Ga7P4As3 (Cm, #8), neutral antisite As on the P sublattice (site 2 of 4), 42-atom cell, from the pure elements | DFT (r2SCAN) | formation energy 0.1 eV
Zr6RuTe2 (P31m, #157), neutral antisite Ru on the Zr sublattice (14-fold site), 27-atom cell, from the pure elements | PET-OMAD-S (machine-learned potential) | formation energy 1.5 eV